Computed values

| compound | symmetry | theory | electron band mass [m₀] |
|---|---|---|---|
| NaGeTaO5 | C2/c | r²SCAN | 0.83 |
| hexagonal ordered In0.5Ga0.5S | P63mc | r2SCAN+rVV10 | 0.21 |
| monoclinic InSb2Se4Br | C2/m | r²SCAN | 0.30 |
| rhombohedral Ba2BiNbO6 | R-3 | r²SCAN | 0.63 |